Simulation summary

| Compound | Symmetry | Case | Functional | Remark | Result |
|---|---|---|---|---|---|
| AlRu$_{4}$Nb | F-43m | - | HSE06 | - | mean density of states in a window of roughly ±0.2 eV centred on E$_{F}$ 0.832 states/eV per atom |
| CuCoIrTi | F-43m | - | r2SCAN | - | mean density of states in a window of roughly ±0.2 eV centred on E$_{F}$ 0.920 states/eV per atom; mean Fermi speed 2.220 10⁵ m/s; spin polarization ratio near the Fermi energy -76.01 %; modulus of rigidity (Hill average) 48.72 GPa; isotropic Young's modulus in the Voigt–Reuss–Hill (VRH) scheme 134.9 GPa; c$_{11}$ 212.6 GPa |
| A15 V3Ge | Pm-3n | +1% uniaxial strain along [110] | r2SCAN | - | mean density of states in a window of roughly ±0.2 eV centred on E$_{F}$ 1.393 states/eV per atom; energy relative to the unstrained structure 0.303 meV per atom; applied uniaxial stress (σ > 0 for tension) 1.285 GPa |
| AlPtCuTi | F-43m | - | r2SCAN+rVV10 | - | mean density of states in a window of roughly ±0.2 eV centred on E$_{F}$ 0.366 states/eV per atom; mean Fermi speed 2.719 10⁵ m/s |
| Ni$_{5}$V | Cmmm | - | N12 | - | mean density of states in a window of roughly ±0.2 eV centred on E$_{F}$ 1.020 states/eV per atom |
| PbFe$_{2}$Mn$_{4}$Si | P-4m2 | - | OFR2 | doubtful | mean density of states in a window of roughly ±0.2 eV centred on E$_{F}$ 0.529 states/eV per atom; spin polarization ratio near the Fermi energy 85.21 %; highest spin moment of any atom 3.077 Bohr magnetons |
| CuRhCa$_{3}$ | P2$_{1}$/m | +1.6% (100) biaxial strain, out-of-plane dimension fixed | r2SCAN | doubtful | mean density of states in a window of roughly ±0.2 eV centred on E$_{F}$ 0.353 states/eV per atom |
| Ga$_{2}$Ir$_{2}$La | P4/nmm | - | PBEsol | - | mean density of states in a window of roughly ±0.2 eV centred on E$_{F}$ 0.461 states/eV per atom; modulus of rigidity (Hill average) 40.64 GPa; isotropic Young's modulus in the Voigt–Reuss–Hill (VRH) scheme 111.7 GPa; c$_{11}$ 208.4 GPa; c$_{12}$ 100.7 GPa; c$_{13}$ 125.8 GPa |
| lanthanum diphosphide | Fm-3m | - | LDA (VWN) | - | mean density of states in a window of roughly ±0.2 eV centred on E$_{F}$ 1.077 states/eV per atom; mean Fermi speed 5.235 10⁵ m/s |
| Al$_{2}$Ga$_{2}$N$_{3}$P | R3m | (0001)-plane biaxial strain: -1% | r2SCAN | - | mean density of states in a window of roughly ±0.2 eV centred on E$_{F}$ 0.086 states/eV per atom; energy relative to the unstrained structure 2.959 meV per atom; direction-averaged in-plane stress σ$_{ip}$ (positive for tension) -3.489 GPa |
| Sn$_{2}$Pb$_{2}$AsSb$_{3}$ | C2/m | - | vdW-DF2 | - | mean density of states in a window of roughly ±0.2 eV centred on E$_{F}$ 0.797 states/eV per atom |
| Cu$_{4}$AgPt$_{3}$ | P2/m | - | r2SCAN | - | mean density of states in a window of roughly ±0.2 eV centred on E$_{F}$ 0.376 states/eV per atom |